Calculated properties

SevenNet-l3i5 (machine-learned potential) run on VHfS2TeSe, 2D sheet finished: mixing energy relative to isostructural HfVS2Te2 and HfVS2Se2 sheets = 0.058 meV per atom
MS-PBEl run on CaNiN (P42/mmc), Cu substituting for Ni, 1 in 8 (remark: doubtful: it includes the strain energy of another functional's geometry) finished: substitutional energy = 0.3 eV